{"formula": "monoclinic HfO₂", "case": "Lu incorporated on the Hf sublattice next to S incorporated on the O sublattice, charge +3, at a 3-fold site of O, C1 symmetry, local vibrational mode: the 2nd highest of 2, mainly a stretch of O-S", "xc": "PBEsol at r²SCAN's lattice", "remark": "its lab check passed, but had no case like this; may lie within the host's longitudinal optical band", "harmonic wavenumber [cm-1]": 819}
{"formula": "uncovered (111) face of iridium", "case": "band of the skeletal bend at N bonded to two C and two Ir (mixed with the skeletal bend at Ir bonded to 9 Ir and N; antisymmetric Ir-N stretch of N bonded to two C and two Ir; the 2nd highest in wavenumber of 3 such; one mode per cell) at the reacting site after the step Hf(NMe2)4 → Hf(NMe2)3* + NMe2*, 1.0 nm² surface cell", "xc": "rev-vdW-DF2", "remark": "such values missed their lab check in r2SCAN+rVV10; the product may have lower forms", "harmonic wavenumber [cm-1]": 409}
{"formula": "α-cristobalite SiO2(101) with 4.9 single silanols per nm²", "case": "band of the bend of OH bonded to Si (the higher in wavenumber of 2 such; one mode per cell) at the reacting site before the step Hf-O-H* + ZnEt2 → Hf-O-ZnEt* + C2H6 (earlier: HfCl4 binds at O-H and loses Cl as HCl, then H2O replaces the grafted group's Cl with OH, releasing HCl (three times)), 1.6 nm² cell", "xc": "rev-vdW-DF2", "remark": "such values missed their lab check in r2SCAN+rVV10", "harmonic wavenumber [cm-1]": 1073}
{"formula": "beta-Ga₂O₃", "sg": "C2/m, no. 12", "case": "C incorporated on the O sublattice next to N incorporated on the O sublattice, charge +1, at a 3-fold site of O, C1 symmetry, local vibrational mode: the 2nd highest of 2", "xc": "HSE06 at r²SCAN's lattice", "remark": "its lab check passed, but had no case like this; may lie within the host's longitudinal optical band", "harmonic wavenumber [cm-1]": 836}
{"formula": "GaN", "case": "B incorporated on the Ga sublattice next to Be incorporated on the Ga sublattice, charge 0, Cs symmetry, local vibrational mode: the 6th highest of 11, in a phonon gap", "xc": "r2SCAN meta-GGA", "remark": "its lab check passed, but had no case like this", "harmonic wavenumber [cm-1]": 454, "harmonic wavenumber (¹⁵N in place of ¹⁴N at an N 1.69 Å from the defect's Be) [cm-1]": 449}
{"formula": "otherwise H-covered Si(001)-2×1", "case": "band of the bend of SiH bonded to three Si (2 modes per cell) at the reacting site after the step H2O(g) → OH* + H* (at the two atoms of one dimer (bare Si and bare Ge)), 2.4 nm² cell", "xc": "rev-vdW-DF2", "remark": "the product may have lower forms", "harmonic wavenumber (intensity-weighted mean) [cm-1]": 594}
{"formula": "AlN", "case": "C incorporated on the N sublattice next to Si incorporated on the Al sublattice, charge 0, Cs symmetry, local vibrational mode: the only one, shared by the defect's Si and C", "xc": "r2SCAN meta-GGA", "harmonic wavenumber [cm-1]": 953, "harmonic wavenumber (¹³C in place of ¹²C at the defect's C) [cm-1]": 927, "harmonic wavenumber (³⁰Si in place of ²⁸Si at the defect's Si) [cm-1]": 948}
{"formula": "TiN(111) with the next N layer sites fully taken by O and one third of the O capped with H", "case": "band of the Si-O stretch of O bonded to Si and three Ti (mixed with the symmetric Ti-O stretch of O bonded to Si and three Ti; one mode per cell) at the reacting site after the step O-H* + SiMe3(NMe2) → O-SiMe3* + HNMe2, 0.9 nm² surface cell", "xc": "DFT (PBEsol)", "remark": "such values missed their lab check in r2SCAN+rVV10; an idealized termination; the product may have lower forms", "harmonic wavenumber [cm-1]": 715}
{"formula": "GaAs", "case": "O incorporated on the As sublattice next to Zn incorporated on the Ga sublattice, charge 0, C3v symmetry, local vibrational mode: the 2nd highest of 2", "xc": "RPBE at r²SCAN's lattice", "remark": "may lie within the host's longitudinal optical band", "harmonic wavenumber (64-site cell, one k-point) [cm-1]": 282}
{"formula": "uncovered (0001) face of ruthenium", "case": "band of the symmetric Ru-C stretch of C bonded to two C and three Ru (mixed with the Ru-C stretch of CH bonded to two C and Ru; one mode per cell) at the reacting site after the step C5H5* → C5H4* + H* (earlier: Cp is adsorbed alone), 1.0 nm² surface cell", "xc": "rev-vdW-DF2", "remark": "such values missed their lab check in r2SCAN+rVV10; the product may have lower forms", "harmonic wavenumber [cm-1]": 406}
{"formula": "zinc-blende InP", "sg": "F-43m", "case": "interstitial O, charge 0, C1 but nearly Cs symmetry, local vibrational mode: the 3rd highest of 5 found about its light atoms, mostly of atoms other than the defect's O", "xc": "PBEsol at r²SCAN's lattice", "remark": "the defect has a further local mode, which wasn't calculated; may lie within the host's longitudinal optical band", "harmonic wavenumber (64-site cell, one k-point) [cm-1]": 351}
{"formula": "3C-SiC", "sg": "F4̄3m, no. 216", "case": "C-on-Si antisite next to P incorporated on the Si sublattice, 3C polytype, charge +1, Cs symmetry, local vibrational mode: the 2nd highest of 6, mostly of atoms other than the defect's C and P, in a phonon gap", "xc": "r2SCAN meta-GGA", "remark": "its lab check passed, but had no case like this", "harmonic wavenumber [cm-1]": 717, "harmonic wavenumber (¹³C in place of ¹²C at the defect's C) [cm-1]": 716}
{"formula": "β-Si3N4(0001) with 6.0 NH2 and 6.0 NH per nm²", "case": "band of the N-H stretch of hydrogen-bonded NH bonded to two Si (one mode per cell) at the reacting site after the step N-H* + Si(nPr)(OMe)3 → N-Si(nPr)(OMe)2* + MeOH, 1.5 nm² cell", "xc": "r²SCAN+rVV10", "remark": "such values missed their lab check in r2SCAN+rVV10; the product may have lower forms", "harmonic wavenumber [cm-1]": 3281, "harmonic wavenumber with D in place of H [cm-1]": 2396}
{"formula": "ZnSe", "case": "Li incorporated on the Zn sublattice next to a missing Zn atom, charge -1, Cs symmetry, local vibrational mode: the 2nd highest of 2", "xc": "r2SCAN meta-GGA", "harmonic wavenumber [cm-1]": 364, "harmonic wavenumber (64-site cell, one k-point) [cm-1]": 371, "harmonic wavenumber (⁶Li in place of ⁷Li at the defect's Li) [cm-1]": 391}
{"formula": "bare Ge(100), with buckled dimers (p(2×2))", "case": "band of the Ge-Cl stretch of Cl bonded to Ge (2 modes per cell) at the reacting site after the step MoO2Cl* → MoO2* + Cl* (earlier: MoO2Cl2 dissociates at its bond to Cl), 1.3 nm² cell", "xc": "rev-vdW-DF2", "remark": "the product may have lower forms", "harmonic wavenumber (intensity-weighted mean) [cm-1]": 367}
{"formula": "alpha-quartz GeO₂", "case": "Al incorporated on the Ge sublattice next to Si incorporated on the Ge sublattice, charge -1, C1 symmetry, local vibrational mode: the highest of 11, mainly a stretch of O-Si", "xc": "HSE06 at r²SCAN's lattice", "remark": "its lab check passed, but had no case like this", "harmonic wavenumber [cm-1]": 1107}
{"formula": "HfZrO₄", "sg": "Pc, no. 7", "case": "C incorporated on the O sublattice next to W incorporated on the Hf sublattice, polar orthorhombic phase, Hf and Zr in alternate (001) planes, charge 0, at a 3-fold site of O, C1 symmetry, local vibrational mode: the only one, mainly a stretch of W-C", "xc": "RPBE at r²SCAN's lattice", "remark": "its lab check passed, but had no case like this", "harmonic wavenumber [cm-1]": 1058}
{"formula": "bare rutile SnO2(110)", "case": "band of the Sn-O stretch of O bonded to Mo and two Sn (3 modes per cell) at the reacting site after the step MoO2Cl2 → MoO2Cl* + Cl*, 1.3 nm² cell", "xc": "DFT (PBEsol)", "remark": "such values missed their lab check in r2SCAN+rVV10; the product may have lower forms; less sure, as it couples to atoms that were held", "harmonic wavenumber (intensity-weighted mean) [cm-1]": 471}
{"formula": "a-InGaZnO₄ surface at a coverage of 6.9 OH/nm²", "case": "band of the O-H stretch of OH bonded to Ga and In (one mode per cell) at the reacting site before the step O-H* + Si2Cl6 → O-Si(SiCl3)Cl2* + HCl (SiCl3 = trichlorosilyl), 1.2 nm² surface cell", "xc": "r²SCAN+rVV10", "remark": "such values missed their lab check in r2SCAN+rVV10; one small patch, and a learned potential made the glass", "harmonic wavenumber [cm-1]": 3772, "anharmonic wavenumber (Morse estimate) [cm-1]": 3586, "harmonic wavenumber with D in place of H [cm-1]": 2746}
{"formula": "uncovered (110) face of molybdenum", "case": "band of the in-plane vibration of H bonded to three Mo (mixed with the up-and-down vibration of H bonded to three Mo; the higher in wavenumber of 2 such; one mode per cell) at the reacting site after the step aniline → NHPh* + H* (aniline dissociates at a bond to H), 1.1 nm² surface cell", "xc": "rev-vdW-DF2", "remark": "such values missed their lab check in r2SCAN+rVV10; the product may have lower forms", "harmonic wavenumber [cm-1]": 833}
{"formula": "hexagonal La₂O₃", "sg": "P3̄m1, no. 164", "case": "Hf incorporated on the La sublattice next to Si incorporated on the La sublattice, charge +2, at a 4-fold site of O, C1 but nearly Cs symmetry, local vibrational mode: the 4th highest of 4 found about its light atoms", "xc": "r2SCAN meta-GGA", "remark": "its lab check passed, but had no case like this", "harmonic wavenumber [cm-1]": 773, "harmonic wavenumber (³⁰Si in place of ²⁸Si at the defect's Si) [cm-1]": 767}